DFT results

[r²SCAN] Mn2PdPt [I4/mmm, #139] (remark: metallic, and in good metals electrons carry most of the heat): Pugh's ratio B/G = 1.95, compressional wave velocity = 4.85 km/s, sound velocity vT (shear mode) = 2.68 km/s, Debye velocity = 2.98 km/s, Debye temperature = 362 K, κL,min = 0.95 W/(m·K)
[r²SCAN] Mg2NiZn2 [C2/c, #15] (remark: metallic, and in good metals electrons carry most of the heat): Pugh's ratio B/G = 2.52, compressional wave velocity = 4.73 km/s, sound velocity vT (shear mode) = 2.41 km/s, Debye velocity = 2.70 km/s, Debye temperature = 320 K, κL,min = 0.84 W/(m·K)
[r²SCAN+rVV10] As2EuIn2 [P6_3/mmc, #194]: Pugh's ratio B/G = 1.69, compressional wave velocity = 3.87 km/s, sound velocity vT (shear mode) = 2.23 km/s, Debye velocity = 2.47 km/s, Debye temperature = 244 K, κL,min = 0.51 W/(m·K)
[r²SCAN] AgRh2S4 [Fd-3m, #227] (remark: metallic, and in good metals electrons carry most of the heat): Pugh's ratio B/G = 6.24, compressional wave velocity = 4.78 km/s, sound velocity vT (shear mode) = 1.74 km/s, Debye velocity = 1.97 km/s, Debye temperature = 223 K, κL,min = 0.66 W/(m·K)